Computed values

According to HSE, Y on Zn's site in MgZn7Se8 (space group F-43m) (an ordered alloy, on the 4b site with 4 Se neighbours at a mean 2.47 Å) (remark: this method missed its lab check) has a highest stable charge of 1 e and a lowest stable charge of 0.00 e. At the B3LYP-D4/C-PCM level, the second intermediate in the aqueous cleavage of the Si-O bond of Si(OH)3-OB(OH)3⁻ (a cluster model of borosilicate glass) by F⁻ with NH4⁺ (3 further explicit waters, etchant at 1 mol/L, its parts already together, associative path; at this point: adduct) shows a Si-O distance (bond to the leaving group) of 1.869 Å, a Si-F distance (new bond) of 1.712 Å and an angle between the new bond and the bond to the leaving group of 176 degrees.